Calculated properties

According to PBEsol, a (3 1 0)-oriented Hf2Al surface [I4/mcm] has a surface energy γ of 2.0 J/m2.
According to r²SCAN, a (0 1 1)-oriented Ba2Rh2Pb surface [Immm] (remark: perhaps lowered by a distortion) has a surface energy γ of 0.5 J/m2.